First-principles data

Compound	Symmetry	Case	Functional	Remark	Result
AgInSe2	R-3m	W substituting for In, 1 in 7	DFT-PBEsol	-	substitution energy E_sub 1.78 eV
tetragonal LaMg2Si2	No. 139	neutral Mg-site vacancy, 25-atom supercell, referenced to the pure elements	PET-OMAD-S (machine-learned potential)	-	defect formation energy 0.95 eV
Sr2RuGa	R3m	Al substituting for Ga, 14.3% Al	DFT-r2SCAN	-	DOS near E_F (about ±0.4 eV) 0.648 states/eV per atom
NaLiSn2Br6	R3	neutral Na-on-Sn antisite (site 1 of 2), 30-atom cell	mBEEF	doubtful: the moment doesn't fit the electron count, so bands are partly filled on this k-mesh	calculated max. energy gap near E_F 2.514 eV; calculated occupied-unoccupied gap 0.000 eV
Si5GeSn4	I-4m2	P substituting for Si (site 3 of 3), 1 in 15	DFT-HSE06	-	calculated max. energy gap near E_F 0.429 eV; calculated occupied-unoccupied gap 0.000 eV
rhombohedral Ga6InP7	No. 146	neutral Ga-site vacancy (site 2 of 2), supercell of 28 atoms	DFT-r2SCAN	doubtful: the moment doesn't fit the electron count, so bands are partly filled on this k-mesh	total magnetization of the cell 2.785 Bohr magnetons; largest atomic spin magnetic moment 0.391 Bohr magnetons
trigonal AsPdZr	No. 157	neutral As-on-Pd antisite, 27-atom supercell, referenced to the pure elements	PET-OMat-S (machine-learned potential)	-	defect formation energy 1.53 eV
VPd5As	P4/mmm	-	DFT-r2SCAN	-	DOS near E_F (about ±0.4 eV) 0.511 states/eV per atom; spin polarization near the Fermi level 56.98 %; largest atomic spin magnetic moment 2.079 Bohr magnetons
monoclinic BeHg2Te3	No. 8	Bi on the Hg site, 1 out of 12	DFT-r2SCAN	-	lattice constant a 7.741 Å; lattice parameter b 13.32 Å; c 7.228 Å; average distance from the dopant site to its 4 nearest neighbors 3.049 Å; relative change in volume per atom 2.186 %
rhombohedral Ca4IrO6	No. 167	Mo on the Ir site, 1 out of 4	r2SCAN+rVV10	-	calculated max. energy gap near E_F 2.290 eV; calculated occupied-unoccupied gap 0.000 eV
rhombohedral ordered In0.5Al0.5As0.5Sb0.5	No. 160	(11-20)-oriented surface, t_film = 4.3 Å	DFT-HSE06	-	surface formation energy 0.42 J/m2
SrPtCuAs2	P4/nmm	-	DFT-HSE06	-	calculated band-gap energy 0.00 eV
tetragonal CuInSn	No. 129	(100)-oriented surface, t_film = 9.0 Å	DFT (LDA)	doubtful: it includes the strain energy of another functional's geometry	surface formation energy 0.75 J/m2
Co3Ni3Si4	Pmm2	neutral Si vacancy (site 2 of 4), 30-atom cell	DFT-r2SCAN	-	mean outward relaxation of the nearest neighbours around the defect -0.235 Å; largest host-atom relaxation distance 0.264 Å
monoclinic ordered PbS0.2Te0.8	No. 12	Bi on the Pb site (next to 6 Te), 1 out of 15	PET-MAD-S 1.6 (machine-learned potential)	-	substitution energy E_sub 0.90 eV
rhombohedral Fe3IrSi4	No. 146	-	DFT (LDA)	-	DOS near E_F (about ±0.4 eV) 0.762 states/eV per atom; spin polarization near the Fermi level 0.36 %; largest atomic spin magnetic moment 0.347 Bohr magnetons